DFT results

Compound; Case; Method; Remark; Surface-normal component of the infrared intensity per cell [km/mol]
amorphous SiO2 with a surface OH density of 4.1 nm⁻²; "band of the bend of OH bonded to Si (the highest in wavenumber of 3 such; one mode per cell) at the reacting site before the step O-H* + SiH3(NiPr2) → O-SiH3* + HNiPr2, lateral cell size 1.5 nm²"; rev-vdW-DF2; "not checked against measurements; one small patch, and a learned potential made the glass"; 14